Calculated properties

Within BLYP, Mo6RhCu (Pm-3) (remark: doubtful: it includes the strain energy of another functional's geometry) is found to have an enthalpy of formation of 0.13 eV atom⁻¹. AlSBr (Pmn2_1) was studied in HISS, where its calculated E_g equals 4.23 eV. CuHf4N2S (P-6m2) was studied in optB88-vdW, where its volume per atom equals 14.7 Å³/atom. RhTi2 (I4/mmm) was studied in DFT-r2SCAN, where its 300 K lattice-scattering resistivity in the basal plane equals 8.214 μΩ-cm, its c-axis ρ_e-ph at 300 K equals 16.00 μΩ-cm, its λ_e-ph equals 0.160 and its electronic mean free path at T = 300 K equals 15.77 nm. ordered Hf0.5Zr0.5S2 (P-3m1) ((0001) biaxial strain, ε_∥ = +2.25%, ε_⊥ = 0) was studied in B3PW91, where its calculated E_g equals 2.21 eV. InPt3 (Cmmm) was studied in DFT-r2SCAN, where its average DOS within approximately ±0.2 eV of the Fermi level equals 0.471 states/eV per atom, its Fermi-surface average of v_F equals 4.803 10⁵ m/s, its isotropically averaged Drude plasma energy equals 4.917 eV and its (ρλ)_avg over directions equals 12.89 10⁻¹⁶ Ω m². Within rVV10, Mo4S3SeTe4 (P3m1) is found to have a volume per atom of 22.4 Å³/atom. Within MACE-MPA-0 (machine-learned potential), Ir2Ni (P-3m1) (+2% uniaxial strain along [11-20]) is found to have a lowest zone-center optical phonon frequency (negative if imaginary) of 86.98 cm^-1. Ga2CdSiO6 (R3) was studied in optB88-vdW (remark: doubtful), where its hole effective mass (harmonic mean over directions) equals 2.202 m_e. Within DFT-PBEsol, A15 Nb3Si (Pm-3n) (+1% biaxial strain in the (001) plane) is found to have a calculated E_g of 0.00 eV. In the lab, unstrained Nb3Si (A15, Pm-3n) shows a band gap of 0 eV (a metal, no gap). Within DFT-r2SCAN, Zn2Ba2Sb2O (P6_3/mmc) is found to have a hole effective mass (harmonic mean over directions) of 0.139 m_e. GaSb (R-3m) was studied in HSE12s, where its calculated minimum direct band gap equals 0.798 eV. Measurements on GaSb (sphalerite, F-43m) find a band gap of 0.7 eV.